With DFT (r2SCAN), we obtain for the tetragonal AgRuTi4(110) surface (P4/mmm) (slab thickness = 8.5 Å) a mean nearest-neighbour distance of 2.652 angstrom, a slab thickness between the outermost nuclei of 6.327 angstrom and a shortest interatomic distance of 2.525 angstrom.

Calculations on the tetragonal F2RuY2(100) surface (I4/mmm) (slab thickness = 12.2 Å) with DFT (r2SCAN) yield a mean nearest-neighbour distance of 2.410 angstrom, a slab thickness between the outermost nuclei of 11.99 angstrom and a shortest interatomic distance of 2.179 angstrom.

Calculations on the hexagonal GeLa2Ni2Si(11-20) surface (P-6m2) (slab thickness = 4.1 Å) with DFT (r2SCAN) yield a mean nearest-neighbour distance of 2.424 angstrom, a slab thickness between the outermost nuclei of 2.616 angstrom and a shortest interatomic distance of 2.141 angstrom.

Calculations on a (100) slab of HfO8Ti2W (thickness ≈ 10 Å, indexed as {100} in the underlying tetragonal cell, Se substituted for the outermost O) with DFT (PBEsol) yield a mean nearest-neighbour distance of 2.012 angstrom, a vertical height h between the lowest and highest atoms of 10.91 angstrom and a substituent–host nearest-neighbor distance in the film of 2.493 angstrom.